Calculated properties

Formula, Symmetry, Case, Method, Remark, Result, observed
ordered Ta0.5Nb0.5C, P2/m, P2/m order, DFT-LDA, doubtful: it includes the strain energy of another functional's geometry, ΔHf -0.66 eV/atom, -
C2H7N3O2, P-1, -1.2% biaxial strain in the (010) plane, rVV10, -, electron effective mass 3.34 mₑ, -
CsAgGeF6, P312, -, HSE06 hybrid DFT, -, ΔHf -2.45 eV/atom, -
potassium metaniobate, Amm2, at 10 GPa, TASK, doubtful, hole effective mass (harmonic mean over directions) 1.481 mₑ, -
ordered Mg1.5Zn0.5Au, Cmmm, -3% uniaxial strain along [010], r2SCAN meta-GGA, -, first-shell Au bond distance (max.) 3.512 Å; avg. transverse strain εT 1.003 %, -
BiHSrZn, P3m1, -, DFT (PBEsol), without LO-TO splitting, maximum zone-center phonon frequency (no LO-TO splitting) 1255 cm⁻¹, -
CoCuPt4Ru2, P4/mmm, -, DFT (PBEsol), -, compression modulus 268 GPa, -
zirconium(IV) oxide, P42/nmc, +0.75% shear strain between [001] and [110], HSEsol, -, calculated band gap 5.66 eV, "unstrained ZrO2 (tetragonal, P42/nmc): band gap = 5.8 eV"